Calculated properties

## ThCr2Si2-type Co2LaSi2 (space group I4/mmm, tetragonal), point defect Co_Si[0], 25 atoms per supercell
AM05 results
average DOS within approximately ±0.4 eV of the Fermi level: 0.825 states/eV per atom

## MgHg4SeTe4 (space group Imm2), (100) surface, 6.8 Å film
HSE06 results
ionization energy: 5.31 eV

## PbLaSbO6 (space group P312, trigonal), (11-20) slab, slab thickness = 5.5 Å
r²SCAN+rVV10 results
remark: doubtful: it includes the strain energy of another functional's geometry
specific surface energy: 1.23 J/m²

## L12 SnPt3 (space group Pm-3m, cubic), point defect Ni_Sn, 1 of 8 replaced
MACE-MPA-0 (machine-learned potential) results
substitution energy E_sub: 1.70 eV

## CuRh5Fe4 (space group P4/mmm, tetragonal), (101) slab, slab thickness = 11.7 Å
HISS results
remark: doubtful: it includes the strain energy of another functional's geometry
specific surface energy: 2.33 J/m²

## Cd4Se3Te (space group Amm2), neutral Se interstitial, 32-atom cell, from the pure elements
PBEsol+D3 results
remark: doubtful: it includes the strain energy of another functional's geometry
ΔEf: 0.85 eV

## LuNi4Cd (space group F-43m), neutral He interstitial, 24-atom cell, from the pure elements
PBEsol results
ΔEf: 3.67 eV

## MnRhCoZn (space group F-43m)
HSE06 results
theoretical E_gap: 0.00 eV

## w-BN (space group P63mc, hexagonal), point defect Cl_N, Cl doping level: 6.25%
SCAN+rVV10 results
remark: doubtful: the cells may differ in a second way, such as a distortion that only some of them made, so their differences needn't come from the stated change
theoretical maximum bandgap in the neighbourhood of the Fermi energy: 3.564 eV
theoretical energy gap between occupied and unoccupied states: 3.564 eV
expt.: undoped BN (hexagonal, P63/mmc): band gap = 6.4 eV (approximate)

## Mo3TaSe6Te2 (space group P3m1, trigonal), point defect Sb_Mo (site 2 of 3), 1 of 9 replaced
r²SCAN+rVV10 results
a: 3.460 Å
lattice constant c: 26.40 Å
doped-site bond distance d_avg, averaged over the 6 nearest neighbours: 2.754 Å
relative variation of the volume per atom: 2.796 %

## CaAuZn3 (space group C2/c), Cd substituting for Au, 1 in 6
vdW-DF2 results
average DOS within approximately ±0.4 eV of the Fermi level: 0.456 states/eV per atom

## Ba3Pb5 (space group Cmcm)
r2SCAN results
heat of formation: -0.69 eV per atom

## In3Pd2 (space group P-3m1, trigonal), point defect Ni_In (6-fold site), 1 of 18 replaced
MACE-MPA-0 (machine-learned potential) results
substitution energy E_sub: 1.31 eV

## Rh2YLaGe4 (space group C2/m, monoclinic), point defect Ge_i[0], 32-atom supercell, elemental reference states
PBEsol results
ΔEf: 0.61 eV

## 6H-SiC (space group P63mc), F substituting for C (site 1 of 3), 1 in 24
PBE0 results
remark: doubtful: the cell, or its vacuum, may be too small for this result
theoretical maximum bandgap in the neighbourhood of the Fermi energy: 1.918 eV
expt.: undoped SiC (6H, P63mc): band gap = 3.0 eV (indirect)

## ordered In0.2Al0.8As0.8Sb0.2 (space group R3m, rhombohedral), (11-20) slab, slab thickness = 6.2 Å
LDA results
theoretical direct gap Eg,dir: 0.288 eV

## WTaN (space group P4/nmm, tetragonal)
r²SCAN+SOC results
average DOS within approximately ±0.4 eV of the Fermi level: 0.246 states/eV per atom

## In2Ga2S3Te (space group P3m1)
r²SCAN+D3(BJ) results
a: 3.855 Å
lattice constant c: 16.29 Å

## ZnNa2O2 (space group P21/c, monoclinic), point defect V_Na[0] (site 1 of 2), 40-atom supercell, elemental reference states
r2SCAN results
ΔEf: 3.18 eV

## Pd5SnSe (space group P4/mmm), neutral Se vacancy, 28-atom cell
r2SCAN results
average nearest-neighbor outward relaxation at the defect site: -0.073 Å
maximum atomic displacement in the host lattice: 0.076 Å

## Pd7Au (space group Fm-3m), Co substituting for Pd (next to 2 Au and 10 Pd), 3.57% Co
HSE06 results
average DOS within approximately ±0.4 eV of the Fermi level: 0.565 states/eV per atom
spin polarisation in the vicinity of the Fermi level: -67.71 %
net spin magnetic moment per cell: 13.27 Bohr magnetons
largest on-site spin moment: 2.588 Bohr magnetons

## YLa3Sb4 (space group Cmmm, orthorhombic)
PET-OMat-S (machine-learned potential) results
modulus of rigidity (Hill average): 26.57 GPa
VRH Young's modulus: 67.93 GPa
Poisson's ratio (Hill): 0.278
aggregate compressional wave velocity VP: 3.767 km s⁻¹
shear sound speed (polycrystalline): 2.087 km s⁻¹
θD from the mean sound velocity: 214.1 K

## AgFrF5 (space group C2/m, monoclinic), (100) slab, slab thickness = 8.9 Å
PET-MAD-S 1.6 (machine-learned potential) results
specific surface energy: 0.15 J/m²

## WV3 (space group P4/mmm, tetragonal)
r2SCAN results
average DOS within approximately ±0.4 eV of the Fermi level: 1.302 states/eV per atom